RPBE on rescaled rev-vdW-DF2 geometries gives outward migration of silicon at Rh(111) (1.8 Si nm⁻², emergence from the most stable subsurface site (2.15–4.3 Å deep) to the most stable surface site) (remark: not checked against measurements; metastable, as a structure with a displaced host atom lies lower; the saddle leads to a state with a displaced host atom; not the effective barrier, as the route passes a lower minimum that would trap the atom) a saddle-point energy relative to the initial site, ZPE not included of 0.19 eV.
rev-vdW-DF2 gives outward hopping of H atoms at the RhAl(110) surface with Al/Rh termination (8 H adatoms per cell (10.6 per nm²), the least tightly bound one going from its lowest-energy absorbed state 2.15–4.3 Å deep to the lowest-energy one up to 2.15 Å deep, the rest staying on the surface) (remark: not checked against measurements; not the effective barrier, as the route passes a lower minimum that would trap the atom) a saddle-point energy relative to the initial site, ZPE not included of 0.20 eV.
r2SCAN+rVV10 on rescaled rev-vdW-DF2 geometries predicts that outward diffusion of O at the Si-terminated TaSi2(10-12) surface (the most weakly bound atom of an adsorbed layer of 9.8 O atoms/nm² (10 per cell), with the others left on the surface, from its most stable site 2.15 to 4.3 Å deep to that up to 2.15 Å deep) (remark: not checked against measurements; the saddle leads to a state with a displaced host atom; not the effective barrier, as the route passes a lower minimum that would trap the atom) has a saddle-point energy relative to the initial site, ZPE not included of 0.81 eV.
r2SCAN+rVV10 on rescaled rev-vdW-DF2 geometries predicts that near-surface F out-diffusion in C54-TiSi₂(111) (Si-terminated) (axes a < b < c, 1.5 F atoms/nm², from its most stable site 2.15 to 4.3 Å deep to that up to 2.15 Å deep) (remark: not checked against measurements; the clean surface is partly reconstructed; a host atom moved far off its site; a lower route may have been missed; not the effective barrier, as the route passes a lower minimum that would trap the atom) has a saddle-point energy relative to the initial site, ZPE not included of 0.72 eV.
rev-vdW-DF2 gives N migration toward the interior of TiSi at its Si/Ti-terminated (210) facet (axes b < c < a, the most weakly bound atom of an adsorbed layer of 10.3 N atoms/nm² (10 per cell), with the others left on the surface, from its most stable site on the surface to that up to 2.15 Å deep) (remark: not checked against measurements; the layer reconstructs the surface, and other reconstructions may be lower; metastable, as a structure with one of the layer's atoms under the surface lies lower; not the effective barrier, as the route passes a lower minimum that would trap the atom) a saddle-point energy relative to the initial site, ZPE not included of 1.73 eV.